{"formula": "W₆Ag", "sg": "Fmmm", "case": "-0.8% biaxial strain parallel to (100)", "xc": "DFT-PBEsol", "remark": "doubtful", "strain energy Es [meV per atom]": 2.661}
{"formula": "ZrTi3Si4", "sg": "Pmm2", "xc": "SevenNet-l3i5 (machine-learned potential)", "remark": "doubtful: it relaxed to a cell whose proportions differ from the given one's by over 8%", "volume per atom [Å³/atom]": 16.0}
{"formula": "PtPdSi2", "sg": "Pmn21", "xc": "DFT-PBE", "density of electronic states g(E) within roughly 0.4 eV on either side of the Fermi level [states/eV per atom]": 0.265, "configurational energy (P21/m ordering taken as zero) [meV per atom]": 3.788}
{"formula": "delta-WN", "sg": "P-6m2", "xc": "optB88-vdW", "formation energy [eV atom⁻¹]": -0.29, "measured": "formation enthalpy = -24.5 kJ/mol (δ, WC-type, 298 K)"}